Simulation summary

crystal & symmetry & case & functional & remark & result & lab value \\
\hline
Ag$_{3}$Au$_{4}$Pd & I4/mmm, no. 139 & - & HSE06 & - & DOS within ~0.2 eV of E$_{F}$ 0.260 states/eV per atom & - \\
Hg$_{2}$Se$_{4}$TeZn$_{3}$ & R3m, no. 160 & - & MACE-MPA-0+D3(BJ) (machine-learned potential) & - & B$_{0}$ 52 GPa & - \\
FeGe$_{2}$Mn$_{4}$N$_{2}$V & I422, no. 97 & - & BEEF-vdW & doubtful & DOS within ~0.4 eV of E$_{F}$ 0.833 states/eV per atom; spin polarization near the Fermi level -22.34 % & - \\
Al$_{3}$Mn$_{2}$Si$_{2}$ & Cm, no. 8 & neutral silicon self-interstitial (Si$_\text{i}$), 35-atom supercell, referenced to the pure elements & MACE-MPA-0 (machine-learned potential) & doubtful: a label or description may not fit the structure that was computed & defect formation enthalpy ΔH$_{f}$ 0.94 eV & - \\
BaPt$_{2}$Sb$_{2}$ & C2/m, no. 12 & (110) surface, 19.1 Å thin film & PBEsol & - & calculated bandgap 0.00 eV & bulk BaPt2Sb2 (monoclinic variant of CaBe2Ge2 type, C2/m): band gap = 0 eV (a metal, no gap) \\
MnN$_{2}$Sc$_{6}$Zn & R32, no. 155 & - & r²SCAN & doubtful: it includes the strain energy of another functional's geometry & excess enthalpy over a mechanical mixture of R$\bar{3}$c Sc$_{3}$ZnN and R$\bar{3}$c Sc$_{3}$MnN 9.375 meV per atom & - \\
NbW$_{3}$ & Fm$\bar{3}$m, no. 225 & neutral missing tungsten atom (v$_\text{W}$) (next to 4 Nb and 4 W), periodic cell with 32 atoms & r²SCAN & - & average nearest-neighbor outward relaxation at the defect site -0.048 angstrom; largest host-atom relaxation distance 0.112 angstrom & - \\
Ni8Te & I4/mmm & (001) surface, 7.2 Å film & r²SCAN & - & surface formation energy 1.83 J/m^2 & - \\
Mg2Hf2Pt3 & R-3m & - & PBEsol & without LO-TO splitting & maximum zone-center phonon frequency (no LO-TO splitting) 287 1/cm & - \\
CaSb$_{2}$Zn$_{2}$ & P$\bar{3}$m1, no. 164 & (10$\bar{1}$1) surface, 6.8 Å thin film & PBEsol & - & surface formation energy 0.36 J/m^2 & - \\
Ge$_{6}$SSe$_{4}$Te & P3m1, no. 156 & neutral missing tellurium atom (v$_\text{Te}$), 48-atom supercell, referenced to the pure elements & HSE06 & doubtful: it includes the strain energy of another functional's geometry & defect formation enthalpy ΔH$_{f}$ 1.69 eV & - \\
Pd$_{5}$Zn & P$\bar{6}$2m, no. 189 & - & PET-MAD-S 1.6 (machine-learned potential) & - & ΔH$_{f}$ -0.23 eV/atom & - \\